r²SCAN with semicore states predicts that a Zn atom (bonded to 4 O at 1.91 to 2.13 Å) in amorphous 1:1:4 indium-gallium-zinc oxide (defect-free, melt-quenched sample 4) (remark: such values missed their lab check; a learned potential made the glass) has a quadrupole coupling C_Q of ⁶⁷Zn of 23.7 MHz.

DFT-r2SCAN gives a Ta substitutional on Y (Ta$_{Y}$) in rhombohedral YOF a Bader charge of the Ta atom (defect charge +2) of 3.01 e, a Bader charge of the Ta atom (defect charge +1) of 2.59 e, a Bader charge of the Ta atom (defect charge 0) of 2.14 e and a Bader charge of the Ta atom (defect charge -3) of 0.96 e.